Calculated properties

At the r2SCAN+U level, EuCo2(AsO4)2 in R-3 shows a magnetization M of 0.08 μ_B/atom. According to DFT (r2SCAN), V3Ru2Rh in P4/mmm has a magnetization M of 0.59 μ_B/atom. At the r2SCAN+U level, Fe3O4 in Cmcm shows a magnetization M of 0.00 μ_B/atom. Measurements on Fe3O4 (inverse spinel, Fd-3m) find a saturation moment per atom of 0.586 μB (low temperature). According to DFT (r2SCAN), Co3Rh2Ir4 in C2/m has a magnetization M of 0.81 μ_B/atom. At the r2SCAN+U level, manganese(II) phosphate (Mn3(PO4)2) in P-1 shows a magnetization M of 0.00 μ_B/atom. At the DFT (r2SCAN) level, Ca9Fe2N8 in C2/m shows a magnetization M of 0.00 μ_B/atom. According to r2SCAN+rVV10, Tl2Cu3FeTe4 in C222 has a magnetization M of 0.00 μ_B/atom. At the DFT (r2SCAN) level, CsTcF5 in Pmc2_1 shows a magnetization M of 0.00 μ_B/atom. At the r2SCAN+U level, CsNiScF6 in Imma shows a magnetization M of 0.00 μ_B/atom. At the r2SCAN+rVV10 level, PuSI in Pmmn shows a magnetization M of 1.67 μ_B/atom. According to DFT (r2SCAN), CsNpBS4 in P2_1/m has a magnetization M of 0.43 μ_B/atom. According to DFT (r2SCAN), La2Co5Zn12 in R-3m has a magnetization M of 0.45 μ_B/atom.